monoclinic ZrO$_{2}$, Nb–Si defect pair (NbZr–SiZr), charge -1, C1 symmetry, local vibrational mode: the highest of 2, mainly a stretch of O-Si by r2SCAN (remark: its lab check passed, but had no case like this) -> harmonic wavenumber 943 cm-1, harmonic wavenumber (³⁰Si in place of ²⁸Si at the defect's Si) 938 cm-1, harmonic wavenumber (¹⁸O in place of ¹⁶O at an O 1.64 Å from the defect's Si) 905 cm-1
pre-addition complex of MoO$_{2}$Br$_{2}$ with N$_{2}$H$_{4}$ en route to MoO(NH$_{2}$NH)(OH)Br$_{2}$ in the gas phase, singlet by ωB97X-D3(BJ) -> entropy at 298 K and 1 bar relative to the separated reactants -166.7 J/(mol K), total Hirshfeld charge on the first reactant's atoms -0.28 e
O dangling bond (backed by one Si) near the interface of SiO2 on Si(001) under 1.5% biaxial compression, 5.4 Å into the amorphous SiO2 from interface 1 by HSE06 (remark: one site in one model; this method missed its lab check) -> isotropic O-17 hyperfine coupling of the atom with the most spin (charge state 0) -35.5 MHz
Al(acac)Cl adsorbed on Al-terminated θ-CuAl2(001), acac: acetylacetonate by optB88-vdW//rev-vdW-DF2 (remark: the same calculation in rev-vdW-DF2 missed its lab check; the surface itself rearranges) -> formation energy (against Al(s), CH4(g), H2O(g), HCl(g) and H2(g)) 0.05 eV
gaseous WO2(NH2)2⁺, doublet, cation of: diamidodioxotungsten by ωB97X-D3(BJ) -> Hirshfeld charge on the W atom 0.94 e, Hirshfeld charge on each O atom -0.27 e, least positive Hirshfeld charge on one amido ligand 0.14 e, most positive Hirshfeld charge on one amido ligand 0.45 e, Hirshfeld spin population on the W atom -0.05, Hirshfeld spin population on each O atom 0.02
gas-phase dissociation Si(tBu)Cl2⁺ → Si(tBu)Cl + Cl⁺ by ωB97M-V//ωB97X-D3(BJ) (remark: not checked against measurements) -> dissociation energy at 0 K 9.42 eV
free-standing (100) slab of polar orthorhombic (Pca21) Hf$_{0.5}$Zr$_{0.5}$O$_{2}$ with 6 cation layers, polar axis c, Hf and Zr in alternate planes, with 2 × (O replaced by NH) on each face per 26 Å² cell by r2SCAN on r2SCAN+rVV10 geometries (remark: not checked against measurements; sensitive to the arrangement of H) -> vacuum level at the polarization's positive face minus that at its negative face -0.17 eV
the reaction CH2C* → CHC* + H* on Al/Rh-terminated RhAl(110) by rev-vdW-DF2 (remark: this method missed its lab check) -> activation barrier from the adsorbed reactant 0.96 eV
a-InGaZnO (In:Ga:Zn = 1:1:2), Zn atom (bonded to 4 O at 1.91 to 2.08 Å), defect-free, quenched sample 4 by r2SCAN with semicore states (remark: such values missed their lab check; a learned potential made the glass; the sign means little, as η is near 1) -> quadrupole coupling C_Q of ⁶⁷Zn -26.1 MHz
Heusler LuCu2In [Fm-3m], (110) top surface, current along [1-10], single crystal with fully diffuse surfaces by r2SCAN + a Boltzmann size-effect model (remark: not checked against measurements; its bulk resistivity comes from a calculation that missed its lab check) -> thin-film resistivity at 295 K (5 nm thick) 28.6 μΩ cm, thin-film resistivity at 295 K (10 nm thick) 21.9 μΩ cm, thin-film resistivity at 295 K (20 nm thick) 17.9 μΩ cm
the gas-phase dissociation n-C3F7OCF=CF2⁻ → CF3CF2CFOCFCF2 + F⁻, parent molecule: perfluoro(propyl vinyl ether) by ωB97M-V//ωB97X-D3(BJ) (remark: not checked against measurements) -> dissociation energy at 0 K 2.29 eV
Al-doped ZnO (P63mc, 6.25% of Zn sites substituted, 2.6×10²¹ cm⁻³), periodic array of neutral dopants, at the undoped r2SCAN lattice, no spin-orbit coupling by HSE06 on r2SCAN geometries (remark: this method missed its lab check) -> optical effective mass along c (undoped host with as many electrons in rigid bands) 0.538 m_e, optical effective mass perpendicular to c (undoped host with as many electrons in rigid bands) 0.557 m_e
a-InGaZnO$_{4}$ obtained at a quenching rate of 270 K ps⁻¹, Ga atom (bonded to 4 O; to 5 O without the defect; 3.66 Å from the defect) at an O vacancy (charge +2; the missing O was bonded to 1 In and 2 Zn; nearest metals Zn at 1.9 Å, Zn at 2.3 Å, In at 2.4 Å, Zn at 3.3 Å and In at 3.3 Å) by r2SCAN (remark: such values missed their lab check; a learned potential made the glass) -> quadrupole coupling C_Q of ⁷¹Ga 27.8 MHz, field-gradient asymmetry η 0.20
GaAl7N8 [Cm], interstitial Ni, an ordered alloy, in the growth that favours it most, with chemical potentials relative to the elements of -0.66 eV for Ni by r2SCAN with HSE06 band edges (remark: a lower state may be missing; not checked against measurements) -> formation energy with Fermi level at valence band top (charge +2) 1.36 eV, formation energy with Fermi level at valence band top (charge +1) 3.22 eV, formation energy with Fermi level at valence band top (charge 0) 5.78 eV, formation energy with Fermi level at valence band top (charge -1) 10.85 eV, formation energy with Fermi level at valence band top (charge -2) 15.96 eV, formation energy with Fermi level in mid gap 5.78 eV
the reaction CNH2* → CNH* + H* on Si-terminated tetragonal WSi2(112) by rev-vdW-DF2 (remark: the surface itself rearranges) -> N-H distance in the transition state (breaking bond) 1.47 Å, magnitude of the transition state's imaginary frequency (rigid slab) 1306 cm-1, net Bader charge on the adsorbate in the transition state -1.02 e, zero-point correction to the forward barrier -0.19 eV
SiF$_{4}$ on the mixed cobalt/silicon-terminated CoSi (100) surface by r2SCAN+rVV10//rev-vdW-DF2 (remark: the same calculation in rev-vdW-DF2 missed its lab check; the slab's lower magnetic state isn't used) -> adsorption energy (negative if bound) -0.33 eV, formation energy (against HF(g), SiH4(g) and H2(g)) -5.86 eV
α-cristobalite SiO$_{2}$(101) slab bearing 4.9 single silanols (≡Si-OH) per square nanometer of surface, band of the C-C stretch of CH3 bonded to C (mixed with the N-C stretch of CH3 bonded to N; 2 modes per cell) at the reacting site after the step O-H* + Hf(NEtMe)4 → O-Hf(NEtMe)3* + HNEtMe, 1.6 nm² cell by rev-vdW-DF2 (remark: such values missed their lab check in r2SCAN+rVV10; the product may have lower forms) -> harmonic wavenumber (intensity-weighted mean) 1003 cm-1
CH$_{3}$CH(CH$_{3}$)CH$_{3}$ adsorbed on the Ru(10$\bar{1}$1) surface by detailed balance with unit sticking on optB88-vdW//rev-vdW-DF2 (remark: the same calculation in rev-vdW-DF2 missed its lab check on binding energies) -> log10 of the desorption rate constant in s⁻¹ (200 °C) 8.7, log10 of the desorption rate constant in s⁻¹ (300 °C) 9.8, log10 of the desorption rate constant in s⁻¹ (400 °C) 10.5
Si$_{2}$Cl$_{6}$(ads) on bare α-phase Al$_{2}$O$_{3}$(0001), coverage 0.73 per nm², intact by r2SCAN+rVV10 (remark: not checked against measurements; at best metastable, as a reacted form is lower in r2SCAN+rVV10) -> adsorption energy (negative if bound) -1.01 eV
a-InGaZnO (In:Ga:Zn = 10:1:1), In atom (bonded to 5 O at 2.04 to 2.39 Å), defect-free, quenched sample 1 by r2SCAN (remark: such values missed their lab check, which had only other elements; a learned potential made the glass; the sign means little, as η is near 1) -> quadrupole coupling C_Q of ¹¹⁵In -84 MHz, field-gradient asymmetry η 0.95
gas-phase reaction Al(CH3CH(CH2)CH3)2(MeCp) → AlH(CH3CH(CH2)CH3)(MeCp) + CH3C(CH2)CH3 by PBE0-D3(BJ) (remark: the same calculation in ωB97M-V missed its lab check) -> reaction enthalpy at 298 K 108.6 kJ/mol, reaction entropy at 298 K and 1 bar 185 J/(mol K)
subsurface interstitial B under the ferromagnetic Co(0001) surface, 2.1 B atoms/nm², most stable site 2.15 to 4.3 Å deep by RPBE on rescaled rev-vdW-DF2 geometries (remark: the same calculation in rev-vdW-DF2 missed its lab check on pure metals) -> absorption energy (B taken from gaseous BH3 minus 3/2 H2, negative if exothermic) -0.16 eV, energy relative to B on the surface -0.06 eV
thermal-mode ALD of Al$_{3}$Sc, step 1 ScBr$_{3}$, step 2 Al(CH$_{3}$)$_{3}$, on the Al$_{3}$Sc(111) growth surface with both Al and Sc in the terminating layer, doses: 10 Pa for 2 s then 100 Pa for 10 s, with 5 s purges by a mean-field microkinetic model on optB88-vdW//rev-vdW-DF2 (worse than guessing on published processes) (remark: this model missed its lab check; saturation is unsure, as dense layers rebuild the surface; no growth of Al3Sc, with solid Sc4C3 favoured; that may be false, as this functional puts deposition too far uphill) -> net Al growth per cycle (100 °C) 0.00 atoms/nm², net Sc growth per cycle (100 °C) 0.00 atoms/nm²
indium zinc oxide (amorphous, 2 In per 1 Zn), O atom (bonded to 3 In and 1 Zn at 1.97 to 2.18 Å), defect-free, quenched sample 1 by HSE06 on r2SCAN geometries (remark: such values missed their lab check; a learned potential made the glass) -> quadrupole coupling C_Q of ¹⁷O -1.53 MHz
Ce-substituted Pca2₁ Hf$_{0.5}$Zr$_{0.5}$O$_{2}$, 6.25% of cation sites, (001) film at -2% biaxial strain, one quasi-random Hf15Zr15Ce2O64 cell, single domain, axis 1 the long one and 3 along the polarization as counted from fluorite by r2SCAN (remark: not checked against measurements) -> piezoelectric constant e33 -0.78 C/m², piezoelectric constant e31 -0.97 C/m², piezoelectric constant e32 -1.64 C/m², piezoelectric constant e15 -0.03 C/m², piezoelectric constant e24 0.82 C/m²
reaction CH$_{3}$C(O)OOH + GeH(GeH$_{3}$)$_{2}$(SiH$_{3}$) → CH$_{3}$COOH + Ge(OH)(GeH$_{3}$)$_{2}$(SiH$_{3}$) in aqueous solution, undissociated molecules at 1 mol/L in pure water, no explicit solvent by DLPNO-CCSD(T)/CBS//B3LYP-D4 plus ωB97M-V/SMD solvation (remark: checked against only a few measurements) -> Gibbs energy of reaction at 25 °C -355.7 kJ/mol
Si on In's site in free-standing monolayer InSe by rev-vdW-DF2 (remark: depends on the cell's size; not checked against measurements) -> formation energy when neutral (from diamond-structure Si and solid In) 1.23 eV
aqueous-phase scission of the germanium–oxygen bond in GeF$_{3}$-OGe(OH)$_{3}$ (a molecular model for GeO$_{2}$) by H$_{2}$O$_{2}$ (whose oxygen–oxygen bond stays intact), 3 further explicit waters, etchant at 1 mol/L, associative path by r2SCAN-D4/SMD//B3LYP-D4 (remark: this method missed its lab check) -> Gibbs energy of the reactant complex relative to the separated reactants (25 °C) 18.9 kJ/mol, Gibbs energy of the first intermediate relative to the separated reactants (adduct, 25 °C) -20.2 kJ/mol, Gibbs energy of the second intermediate relative to the separated reactants (adduct, 25 °C) -26.6 kJ/mol, Gibbs energy of the third transition state relative to the separated reactants (Ge-O forms, 25 °C) -18.1 kJ/mol, Gibbs energy of the third intermediate relative to the separated reactants (adduct, 25 °C) -33.5 kJ/mol, Gibbs energy of the fourth intermediate relative to the separated reactants (adduct, 25 °C) -48.2 kJ/mol
fluorine-terminated m-HfO$_{2}$($\bar{1}$11) with a F surface density of 18.3 nm⁻², ligand transfer F* + SiCl4 → Cl* + SiFCl3, which hands Cl to a top Hf atom (originally bonded to 5 F and 3 O), 1.31 nm² cell by RPBE//r2SCAN+rVV10 (remark: r2SCAN+rVV10 missed its lab check on barriers; the starting site has a lower form; the surface is metastable, as it has a lower form) -> activation barrier (from the adsorbed state) 1.64 eV, transition-state energy (relative to the separated reactants) 1.97 eV, reverse barrier (from the adsorbed products) 0.66 eV
rutile SnO2 [P42/mnm], interstitial O, in its lowest form at each charge by DD-r2SCAN (remark: the supercell may bias an open shell's anisotropy; not checked against measurements) -> lowest principal value of the elastic dipole (positive if it expands the crystal) (charge +1, Fermi level at the valence band top) -3.4 eV, middle principal value of the elastic dipole (positive if it expands the crystal) (charge +1, Fermi level at the valence band top) 14.8 eV, highest principal value of the elastic dipole (positive if it expands the crystal) (charge +1, Fermi level at the valence band top) 24.8 eV
two-atom system of uncharged Na and W in free space, lowest electronic state found, relative to the separate atoms by scalar-relativistic MP2 (remark: not checked against measurements; lacks spin-orbit coupling, which matters here; less sure, as one determinant describes the pair poorly) -> interaction energy (1.6 Å apart) 9.176 eV, interaction energy (1.8 Å apart) 4.355 eV, interaction energy (2 Å apart) 1.867 eV, interaction energy (2.2 Å apart) 0.519 eV, interaction energy (2.4 Å apart) -0.194 eV, interaction energy (2.6 Å apart) -0.536 eV
amorphous TiO$_{2}$ with 4.1 OH/nm², reaction O-H* + RuCp2 → O-Ru(C5H5)* + CpH (RuCp2 = bis(cyclopentadienyl)ruthenium), 1.46 nm² cell, gas at 10 Pa by transition-state theory on r2SCAN+rVV10 (remark: this method missed its lab check on sticking probabilities; one patch of a glass that a learned potential made) -> Arrhenius activation energy of the reaction from the adsorbed state (250 °C) 1.57 eV, log10 of the prefactor of the reaction from the adsorbed state in s⁻¹ (250 °C) 11.6, log10 of the rate constant of the reaction from the adsorbed state in s⁻¹ (250 °C) -3.5, log10 of the reverse rate constant in s⁻¹ (250 °C) 12.4, log10 of the reaction probability per collision (250 °C) -10.9